Calculated properties

tetragonal SrNiAsH [No. 129] by r2SCAN => ε$_{1}$ at 633 nm 2.7, imaginary permittivity ε″ at 633 nm 6.6
orthorhombic Lu$_{3}$BC$_{3}$ [No. 63] by r2SCAN => ε$_{1}$ at 633 nm 5.1, imaginary permittivity ε″ at 633 nm 10